## chalcopyrite ZnGeP2 in I-42d, pair: Ge Zn
PET-MAD scaled to r2SCAN, in a cluster expansion on structures that the potential relaxed and DFT didn't results
DFT-scaled disordering temperature from a machine-learning potential's cluster expansion: 1910 K
onset temperature of the fully disordered phase (DFT-scaled ML-potential cluster expansion): 2010 K
fractional antisite occupancy at 1000 K from a cluster expansion fitted to a machine-learning interatomic potential and scaled to DFT: 0.0 %
DFT-scaled ordering energy (ML potential cluster expansion): 99 meV atom⁻¹

## Ca2HfO4 in #55, pair: Ca Hf
PET-MAD scaled to r2SCAN, in a cluster expansion on structures that the potential relaxed and DFT didn't results
remark: or higher
DFT-scaled disordering temperature from a machine-learning potential's cluster expansion: 4000 K
onset temperature of the fully disordered phase (DFT-scaled ML-potential cluster expansion): 4000 K

## Re3Co in P63/mmc
PET-OMATPES scaled to r2SCAN, in a cluster expansion on structures that the potential relaxed and DFT didn't results
DFT-scaled disordering temperature from a machine-learning potential's cluster expansion: 1830 K
onset temperature of the fully disordered phase (DFT-scaled ML-potential cluster expansion): 1880 K
fractional antisite occupancy at 1000 K from a cluster expansion fitted to a machine-learning interatomic potential and scaled to DFT: 0.2 %
DFT-scaled ordering energy (ML potential cluster expansion): 104 meV atom⁻¹

## Ag3Hg2In3Te8 in #81, pair: Ag Hg
PET-MAD scaled to r2SCAN+rVV10, in a cluster expansion on structures that the potential relaxed and DFT didn't results
DFT-scaled disordering temperature from a machine-learning potential's cluster expansion: 850 K
fractional antisite occupancy at 1000 K from a cluster expansion fitted to a machine-learning interatomic potential and scaled to DFT: 27.4 %
DFT-scaled ordering energy (ML potential cluster expansion): 20 meV atom⁻¹